Calculated properties

| formula | system | theory | remark | Et − Ev (+5/+4), a-In2O3 [eV] | Et − Ev (+4/+2), a-In2O3 [eV] |
|---|---|---|---|---|---|
| an O vacancy with added N near the interface of amorphous HfO2 on amorphous In2O3 | 1.0 Å into the amorphous HfO2 from interface 1 | TASK | one site in one model; the defect moves or rebonds away from this site; includes a wider rearrangement of the stack; the same calculation in HSE06 missed its lab check | 0.73 | 1.30 |